crystal  space group  functional  calculated Eg (direct) [eV]  crystallographic density Dx [g cm⁻³]  energy relative to competing phases [meV atom⁻¹]
La2AlO3N  I4mm  hybrid DFT (HSE06)  2.22  6.78  73